Computed values

GaSb-I, vacancy on the antimony sublattice paired with a hydrogen interstitial defect, most stable geometry for each charge state by DFT-HSE06 (remark: a charge isn't stable at this strain; not checked against measurements) -> charge transition level ε(+2/0) relative to the VBM at -2% biaxial strain in the (001) plane, most favorable defect orientation -0.073 eV